DFT results

Crystal	Symmetry	System	Method	Remark	Result
ScPdZn	Cmcm	-	r²SCAN	-	intrinsic resistivity at 300 K 17.6 μΩ·cm
rock-salt aluminum phosphide	Fm-3m	-	GGA-PBEsol	-	atomic volume 16.0 Å³/atom
ordered AlAs0.2Sb0.8	R3m	+2% axial strain in the [1-100] direction	DFT-LDA	-	energy relative to the unstrained structure 2.764 meV per atom; uniaxial stress (tension positive) 1.650 GPa
Ca3Hg2P4	C2/m	-	HSE	-	lowest zone-center optical phonon frequency (negative if imaginary) 52.71 1/cm
NaTlFe2Te4	C2	-	PET-OMat-S (machine-learned potential)	doubtful: it relaxed to a cell whose proportions differ from the given one's by over 8%	bulk modulus B 12 GPa
Mg3Hg4S5Se2	R3m	-	HSEsol	-	theoretical minimum direct band gap 1.052 eV; hole eff. mass (directional harmonic avg.) 0.324 m₀
Mg2ScSn	P4/mmm	+1.2% biaxial strain in the (001) plane	WC	-	atomic volume 21.9 Å³/atom
ordered PbSe0.25S0.5Te0.25	C2/m	-	vdW-DF3-opt2	-	mixing energy relative to Pb4S3Te and Pb4Se3Te in the C2/m structure -1.844 meV per atom
Mg2Sc2Cu3	R-3m	-	HSE	-	average DOS within approximately ±0.2 eV of the Fermi level 0.417 states/eV per atom
NaBaAgVSe4	I-4	-	r²SCAN	-	average DOS within approximately ±0.2 eV of the Fermi level 0.444 states/eV per atom; spin polarization ratio near the Fermi energy 99.34 %; highest spin magnetic moment among all atomic sites 1.231 μ_B
CsO4I	I41/amd	-	SG4	-	average high-frequency dielectric constant 2.540; zero-frequency electronic refractive index (directional average) 1.594; signed birefringence (n_ε − n_ω) 0.001
WAgPtNi	I-4m2	-	GGA-PBEsol	-	bulk modulus B 251 GPa
ordered PbSe0.6Te0.4	Immm	-	HSE	-	theoretical minimum direct band gap 0.802 eV
NiCu2In	P4/mmm	-	DFT-LDA	-	average DOS within approximately ±0.2 eV of the Fermi level 0.480 states/eV per atom; mean Fermi velocity ⟨v_F⟩ 6.032 10⁵ m/s
PdAl2	I4/mmm	-	PET-OMAD-S (machine-learned potential)	-	lowest zone-center optical phonon frequency (negative if imaginary) 172.3 1/cm
RhSn2	Fm-3m	-	GGA-PBEsol	-	E_f -0.45 eV per atom